r2SCAN gives a (100)-oriented ε-HFeO2 surface (t_film = 8.3 Å) (remark: doubtful: two programs disagree under PBEsol) a surface energy of 1.14 J/m2. Experimentally, HFeO2 (lepidocrocite (γ), Cmcm) has a mean surface energy of 0.62 J/m² (surface enthalpy, unhydrated surface).
HSE06 gives a (110)-oriented Ag3 Cu2 surface in P4mm, No. 99 (t_film = 6.1 Å) (remark: doubtful: it includes the strain energy of another functional's geometry) a surface energy of 0.97 J/m2.
PBEsol+D3(BJ) predicts that a (11-20)-oriented Cd1 Hg2 S5 Zn2 surface in R3m, No. 160 (t_film = 4.0 Å) (remark: doubtful: it includes the strain energy of another functional's geometry) has a surface energy of 0.54 J/m2.
r2SCAN+SOC predicts that a (0001)-oriented Mo2 Ta2 W3 surface in R-3m, No. 166 (t_film = 12.9 Å) has a surface energy of 4.18 J/m2.
HSE06 gives a (110)-oriented Ga1 Pt4 Sc5 surface in P4/mmm, No. 123 (t_film = 7.0 Å) (remark: doubtful: it includes the strain energy of another functional's geometry) a surface energy of 1.28 J/m2.
HSE06 gives a (11-20)-oriented Au1 Co1 In1 surface in P3m1, No. 156 (t_film = 6.7 Å) (remark: doubtful: it includes the strain energy of another functional's geometry) a surface energy of 0.62 J/m2.
HSE06 predicts that the (110) surface of TaMn2Si in Fm-3m (4.1 Å film) (remark: doubtful: it includes the strain energy of another functional's geometry) has a surface energy of 1.35 J/m2.
r2SCAN+SOC predicts that the (10-11) surface of La2AuAl6Ge4 in R-3m (11.0 Å film) (remark: doubtful: it includes the strain energy of another functional's geometry) has a surface energy of 1.07 J/m2.